{"compound": "Pd5VAs", "space_group": "P4/mmm", "system": "point defect Sb_{As}, 1 in 4", "method": "r2SCAN", "lattice parameter a [Å]": 3.962, "cell length c [Å]": 7.042, "avg. dopant–NN distance (8 neighbors) [Å]": 2.592, "volume change per atom [%]": 1.891}
{"compound": "Zn3RuCa2", "space_group": "R-3m", "system": "point defect Zr_{Ca}, 1 in 8", "method": "optB86b-vdW", "DOS within ~0.4 eV of EF [states/eV per atom]": 0.550}
{"compound": "CoRu3Sc4", "space_group": "I4/mmm", "system": "(100) slab, 4.4 Å film", "method": "r2SCAN+rVV10", "magnetization M [Bohr magnetons per atom]": 0.31}
{"compound": "HfVO4", "space_group": "P2/c", "system": "(010) surface, 5.1 Å film", "method": "r2SCAN", "maximum site-projected spin moment [μB]": 0.789}